Simulation summary

NaK2I3 [P-3m1, #164] by vdW-DF2 → electron effective mass 0.31 m0